{"compound": "orthorhombic Hg2CdTe3", "space_group": "#25", "system": "Sb dopant on a Te site (site 3 of 4), 16.7% Sb", "method": "DFT-r2SCAN", "a [angstrom]": 4.563, "b-axis lattice constant [angstrom]": 13.98, "unit-cell parameter c [angstrom]": 6.605, "average distance from the impurity site to the 4 nearest atoms [angstrom]": 2.773, "change in average atomic volume [%]": -0.926}
{"compound": "MnTaTe2", "system": "neutral missing Mn atom in a sheet, 32-atom cell", "method": "HSEsol", "largest atomic spin magnetic moment [μB]": 3.402}
{"compound": "tetragonal FeMnS2", "space_group": "#115", "method": "HSE06+D3(BJ)", "DOS within ~0.2 eV of E_F [states/eV per atom]": 0.332, "spin polarization around the Fermi energy [%]": 97.72, "largest atomic spin magnetic moment [μB]": 3.926}
{"compound": "RaSrHfSnO6", "space_group": "F-43m", "system": "In substituting for Hf, 1 in 4", "method": "revTPSS", "remark": "doubtful", "total spin moment per cell [μB]": 0.307, "largest atomic spin magnetic moment [μB]": 0.023}
{"compound": "trigonal Bi2ZnZr3Hf3", "space_group": "#157", "system": "neutral antisite Zn on the Zr sublattice, 27-atom cell, from the pure elements", "method": "DFT-PBEsol", "defect formation enthalpy ΔH_f [eV]": 1.95}
{"compound": "(11-20) trigonal Pd7Pt2 surface", "space_group": "#162", "system": "7.1 Å film", "method": "HISS", "DOS within ~0.2 eV of E_F [states/eV per atom]": 0.838}
{"compound": "(0 1 0) orthorhombic SnSeTe surface", "space_group": "#62", "system": "6.0 Å film", "method": "DFT-HSE06", "computed energy gap [eV]": 0.88}
{"compound": "monoclinic Zn3MgS2Te2", "space_group": "#6", "system": "As dopant on a Te site (next to 2 Mg and 2 Zn), 25% As", "method": "rev-vdW-DF2", "computed widest band gap in the vicinity of the Fermi level [eV]": 0.375, "computed E_LUMO − E_HOMO [eV]": 0.000}
{"compound": "(0 1 0) monoclinic Sn5PbSe6 surface", "space_group": "#12", "system": "19.0 Å film", "method": "HSEsol+SOC", "ionization potential [eV]": 4.54}
{"compound": "(1 1 0) tetragonal Ni3RuY4 surface", "space_group": "#123", "system": "11.8 Å film", "method": "DFT-HSE06", "remark": "doubtful: it includes the strain energy of another functional's geometry", "surface energy γ [J/m²]": 1.35}
{"compound": "trigonal NiNaO6I", "space_group": "#149", "system": "neutral native I interstitial, 27-atom cell", "method": "r²SCAN+rVV10", "total spin moment per cell [μB]": 3, "largest atomic spin magnetic moment [μB]": 0.876}
{"compound": "orthorhombic Zn2Cd3S5", "space_group": "#44", "method": "DFT-r2SCAN", "a [angstrom]": 3.988, "b-axis lattice constant [angstrom]": 20.04, "unit-cell parameter c [angstrom]": 5.726}
{"compound": "monoclinic SnZrHfS2Te3Se", "space_group": "#8", "method": "DFT-PBEsol", "remark": "doubtful: it includes the strain energy of another functional's geometry", "ΔH_mix relative to HfZr2S2Te3Se (P1) and HfSn2S2Te3Se (P1) [meV/atom]": -9.302}
{"compound": "tetragonal V2TiTaSi2", "space_group": "#99", "method": "LAK", "remark": "doubtful: it includes the strain energy of another functional's geometry", "ΔH_mix relative to TaVSi (P4/nmm) and TiVSi (P4/nmm) [meV/atom]": -18.39}
{"compound": "(0 1 0) orthorhombic Cd3S2Se surface", "space_group": "#43", "system": "12.5 Å film", "method": "DFT-PBEsol", "surface energy γ [J/m²]": 0.38}
{"compound": "Mg3HgSe4", "space_group": "P-43m", "system": "Ga substituting for Hg, 1 in 4", "method": "SevenNet-0 (machine-learned potential)", "substitution energy E_sub [eV]": -0.97}
{"compound": "(1 0 0) tetragonal BiCa4Te2Br surface", "space_group": "#139", "system": "9.4 Å film", "method": "GAM", "remark": "doubtful: it includes the strain energy of another functional's geometry", "surface energy γ [J/m²]": 0.24}
{"compound": "(1 1 1) vacancy-ordered double perovskite SnCs2Br6 surface", "space_group": "#225", "system": "18.7 Å film", "method": "PBE0@PBE", "ionization potential [eV]": 7.50}
{"compound": "monoclinic AlGa3As2Sb2", "space_group": "#5", "system": "neutral missing Ga atom (site 2 of 2), 32-atom cell, from the pure elements", "method": "MACE-MPA-0 (machine-learned potential)", "defect formation enthalpy ΔH_f [eV]": 1.65}
{"compound": "orthorhombic GaInSb2", "space_group": "#21", "system": "Hg dopant on an In site, 1 in 8", "method": "LAK", "remark": "doubtful: it includes the strain energy of another functional's geometry", "substitution energy E_sub [eV]": 0.59}
{"compound": "rhombohedral PtSrBaGe", "space_group": "#160", "method": "mBEEF", "remark": "doubtful: it includes the strain energy of another functional's geometry", "formation enthalpy [eV atom⁻¹]": -0.79}
{"compound": "monoclinic TlWOBr4", "space_group": "#12", "system": "neutral missing O atom, 28-atom cell, from the pure elements", "method": "rVV10", "defect formation enthalpy ΔH_f [eV]": 5.59}
{"compound": "tetragonal Sn3GaIn12", "space_group": "#123", "system": "neutral missing In atom (site 3 of 5), 32-atom cell, from the pure elements", "method": "DFT-PBEsol", "remark": "doubtful", "defect formation enthalpy ΔH_f [eV]": 0.37}
{"compound": "SiTe", "space_group": "P-3m1", "system": "sheet, 4 layers", "method": "DFT-r2SCAN", "vacuum work function [eV]": 3.86}
{"compound": "ScCu2Al3", "space_group": "P6/mmm", "system": "Hf substituting for Sc, 16.7% Hf", "method": "DFT-HSE06", "DOS within ~0.4 eV of E_F [states/eV per atom]": 0.256}
{"compound": "CuAl2-type Sn2Fe", "system": "Rh dopant on a Fe site, 1 in 8", "method": "DFT-PBEsol", "remark": "not the ground state", "substitution energy E_sub [eV]": -1.05}
{"compound": "tetragonal Ni2CoW", "space_group": "#119", "system": "neutral missing Ni atom (site 1 of 2), 32-atom cell, from the pure elements", "method": "DFT-PBEsol", "defect formation enthalpy ΔH_f [eV]": 1.90}
{"compound": "PbGe2Br6", "space_group": "C2/m", "method": "r²SCAN+rVV10", "formation enthalpy [eV atom⁻¹]": -0.90}
{"compound": "monoclinic Sc2Sb2Se3Te3", "space_group": "#8", "system": "ultrathin sheet, 1 layer", "method": "HSE06+D3(BJ)", "remark": "doubtful", "ionization potential [eV]": 5.26}
{"compound": "hexagonal LiO", "space_group": "#194", "system": "Ge dopant on an O site, 1 in 16", "method": "DFT (LDA)", "remark": "doubtful: it includes the strain energy of another functional's geometry", "substitution energy E_sub [eV]": -1.10}
{"compound": "tetragonal Al8Ag8Ca3Sr", "space_group": "#107", "method": "DFT-HSE06", "atomic volume [Å^3/atom]": 21.3}
{"compound": "trigonal ZrHf3Sb2As2", "space_group": "#156", "system": "neutral missing Sb atom (next to 6 Hf), 32-atom cell, from the pure elements", "method": "PET-OMat-S (machine-learned potential)", "defect formation enthalpy ΔH_f [eV]": 3.13}